r2SCAN gives Ta2W2Ru in I4/mmm a resistivity times mean free path, ρλ (along c) of 16.26 10⁻¹⁶ Ω m².

r2SCAN gives In2Sr in #141 a resistivity times mean free path, ρλ (along c) of 30.78 10⁻¹⁶ Ω m².

PBEsol predicts that Cu2SbTe in #187 has a resistivity times mean free path, ρλ (along c) of 7.882 10⁻¹⁶ Ω m².

r2SCAN predicts that GaNi2Ti3 in #123 has a resistivity times mean free path, ρλ (along c) of 14.79 10⁻¹⁶ Ω m².

r2SCAN gives Co2Ge2HfZn in #164 a resistivity times mean free path, ρλ (along c) of 11.31 10⁻¹⁶ Ω m².

r2SCAN predicts that Ba3Y in #187 has a resistivity times mean free path, ρλ (along c) of 91.32 10⁻¹⁶ Ω m².

r2SCAN gives AsLu3S2 in #164 a resistivity times mean free path, ρλ (along c) of 17.80 10⁻¹⁶ Ω m².

PBEsol gives Mg3RuTi2 in #123 (at the lattice parameters of Mg3Sc2Ru) a resistivity times mean free path, ρλ (along c) of 20.50 10⁻¹⁶ Ω m².

PBEsol gives Al2LaRu2 in #139 (at the lattice parameters of LaRu2Ga2) a resistivity times mean free path, ρλ (along c) of 9.260 10⁻¹⁶ Ω m².

PBEsol predicts that ZrNi2Si2 in I4/mmm (+0.75% uniaxial strain along [001]) has a resistivity times mean free path, ρλ (along c) of 7.265 10⁻¹⁶ Ω m², an energy relative to the unstrained cell of 0.459 meV/atom and a uniaxial stress, positive in tension of 1.322 GPa.

r2SCAN predicts that Ag2HfZn3 in #123 has a resistivity times mean free path, ρλ (along c) of 24.62 10⁻¹⁶ Ω m².

PBEsol gives GeLaPd in #194 a resistivity times mean free path, ρλ (along c) of 11.45 10⁻¹⁶ Ω m².

r2SCAN gives GaHf2Si3 in #166 a resistivity times mean free path, ρλ (along c) of 13.23 10⁻¹⁶ Ω m².

r2SCAN gives AlPdZr in #194 (at the lattice parameters of ZrNiAl) a resistivity times mean free path, ρλ (along c) of 9.146 10⁻¹⁶ Ω m².

r2SCAN predicts that W4Cu in I4/mmm has a resistivity times mean free path, ρλ (along c) of 14.97 10⁻¹⁶ Ω m².

PBEsol predicts that BaNiSn3 in #107 has a resistivity times mean free path, ρλ (along c) of 24.52 10⁻¹⁶ Ω m².

PBEsol gives Ag3Si2Sr in #191 a resistivity times mean free path, ρλ (along c) of 11.36 10⁻¹⁶ Ω m².

PBEsol predicts that Mg2Pd2Sc in #164 (at the lattice parameters of ScPd2In2) has a resistivity times mean free path, ρλ (along c) of 10.56 10⁻¹⁶ Ω m².

r2SCAN predicts that Mg2Pt3W in #123 has a resistivity times mean free path, ρλ (along c) of 18.24 10⁻¹⁶ Ω m².

PBEsol predicts that BaGeNiSn2 in #107 (at the lattice parameters of SrNiSn2Ge) has a resistivity times mean free path, ρλ (along c) of 23.20 10⁻¹⁶ Ω m².

PBEsol predicts that AgCu2 in #129 (at the lattice parameters of Cu2Sn) has a resistivity times mean free path, ρλ (along c) of 8.928 10⁻¹⁶ Ω m².

PBEsol predicts that GaHfS in #129 has a resistivity times mean free path, ρλ (along c) of 52.85 10⁻¹⁶ Ω m².

PBEsol predicts that hexagonal titanium diboride has a resistivity times mean free path, ρλ (along c) of 26.98 10⁻¹⁶ Ω m².

r2SCAN gives Ni2SrZn3 in #191 a resistivity times mean free path, ρλ (along c) of 6.889 10⁻¹⁶ Ω m².

r2SCAN predicts that TaRuN in P4/nmm has a resistivity times mean free path, ρλ (along c) of 44.18 10⁻¹⁶ Ω m².

r2SCAN gives Ge2HfNb in #166 (remark: doubtful: two programs disagree under PBEsol) a resistivity times mean free path, ρλ (along c) of 17.54 10⁻¹⁶ Ω m².

r2SCAN gives LaPPt3 in #99 a resistivity times mean free path, ρλ (along c) of 15.06 10⁻¹⁶ Ω m².

PBEsol gives PdRh5 in #123 a resistivity times mean free path, ρλ (along c) of 4.730 10⁻¹⁶ Ω m².

PBEsol gives CGeSi in #156 (at a pressure of 1.5 GPa) a resistivity times mean free path, ρλ (along c) of 19.06 10⁻¹⁶ Ω m².

r2SCAN predicts that AlB2-type ZrB2 in P6/mmm has a resistivity times mean free path, ρλ (along c) of 23.97 10⁻¹⁶ Ω m².

PBEsol gives Al4W in #87 a resistivity times mean free path, ρλ (along c) of 16.76 10⁻¹⁶ Ω m².

r2SCAN predicts that Ca2PtAu3 in R-3m (on the lattice of Ca2PtNi3) has a resistivity times mean free path, ρλ (along c) of 14.96 10⁻¹⁶ Ω m².